Computed values

The etch step (*GeH)(*Si)2Si(OH) + H2O(g) + H2O(g) → (*Si)2Si(OH)2 + *GeH2 + H2O(g) (H2O breaking the Si-Ge dimer bond, with a second H2O as the proton's relay) on Si0.5Ge0.5(100)-(2×1):H (one H per dimer atom) (at the Si that starts bonded to O at 1.66, Si at 2.35, Si at 2.36 and Ge at 2.47 Å, whose 2.47 Å bond breaks, 1.22 nm² cell) was studied in RPBE//r²SCAN+rVV10 (remark: r2SCAN+rVV10 missed its lab check on barriers; one random arrangement of the alloy; the saddle may be that of another motion), where its energy barrier from the adsorbed reactants to the transition state equals 1.40 eV, its energy of the transition state with respect to the infinitely separated reactants equals 1.04 eV and its reverse activation energy relative to the adsorbed products equals 1.35 eV.
Within r²SCAN with semicore states, an O atom (bonded to 1 In and 2 Ga at 1.83 to 2.09 Å) (the lower in coupling of 2 such) in amorphous InGaO_x (In/Ga = 1/2) (defect-free, quenched sample 5) (remark: such values missed their lab check; a learned potential made the glass; the sign means little, as η is near 1) is found to have a ¹⁷O quadrupole coupling C_Q (eQV_zz/h) of -4.87 MHz.
the reaction Ni(CH2CHCH2)(Cp)* → Ni(CH2CHCH2)* + (Cp)* on Ni-terminated δ-Ni2Si(100) (axes b < a < c) precovered with 5.7 CH3 per nm² (1.05 nm² cell) was studied in r²SCAN+rVV10//rev-vdW-DF2 (remark: the same calculation in rev-vdW-DF2 missed its lab check on clean surfaces' barriers; the layer rearranges into a higher form than its reference, and a lower one may exist; no saddle, and the path may rise further), where its barrier along the proposed path, relative to the adsorbed reactant equals 0.87 eV.
*CH3OH → *CH2OH + *H on CH3*-precovered Ru(0001), 5.9 CH3* nm⁻² (1.02 nm² cell) was studied in harmonic transition-state theory on RPBE//rev-vdW-DF2 (remark: any barrier to entering the layer is left out), where its common logarithm of the reaction probability per surface collision from the gas phase at 300 °C, layer blocking not included equals -13.9.
Within LAK + Landauer transport, Cu at the symmetric Σ9 (221)[1-10] tilt GB in Ir (fcc) (substituting for Ir, 4.51 solute atoms per nm²) (remark: the same calculation in r2SCAN missed its lab check on pure metals' clean boundaries; may not be converged) is found to have an excess specific resistance relative to the clean boundary of 0.1 fΩ m², a specific resistance (resistance × area) of 0.775 fΩ m², a mean electron reflection probability of 59.9 % and an areal Landauer conductance of 0.7728 ×10¹⁵ S/m².
The nitrogen-nitrogen pair (NO–NO) in InGaZnO4 [No. 10] (Ga and Zn ordered in rows, charge +1, spin 1/2, on the O site with 2 Ga and 2 Zn at a mean 1.99 Å and the O site with 2 Ga and 2 Zn at a mean 1.99 Å, about C2h symmetry, nucleus: Zn with 4 O at 1.97 to 2.25 Å and 1 N at 2.29 Å, 2.29 Å from the atom with the most spin, mean of 4 alike) was studied in PBEsol on HSE06 geometries, where its zinc-67 nuclear quadrupole coupling constant (NQCC) equals 17.5 MHz and its Voronoi spin population of the atom equals 0.029 electrons.
A Cl atom (bonded to Al, and to Cu of the surface; Cl-Al 2.20 Å, Cl-surface Cu 2.60 Å) of intact adsorbed Al2Cl6 on pristine Cu(111) (coverage 1.14 per nm²) was studied in r²SCAN on r²SCAN+rVV10 geometries (remark: partly dissociated, with a bond stretched by over 18%; at best metastable, as a reacted form is lower), where its Bader effective charge of chlorine in the ground state equals -0.74 e, its Bader charge on core-ionised Cl, counting the hole's positive charge equals -0.08 e and its gain in QTAIM electron population of the adsorbate due to the core hole (exaggerates the charge transfer) equals 0.59.
A free-standing 0.56 nm diameter [100] nanowire of Mo3Al [Pm-3n] (8 atoms per repeat, as Al2Mo6, 300 K, current along the wire) was studied in RPBE on rescaled r²SCAN geometries (remark: not checked against measurements), where its G_ball (ΔE_F = -0.2 eV) equals 4.89 G₀, its G_ball (ΔE_F = -0.1 eV) equals 5.58 G₀, its G_ball (ΔE_F = +0.1 eV) equals 4.44 G₀ and its G_ball (ΔE_F = +0.2 eV) equals 5.72 G₀.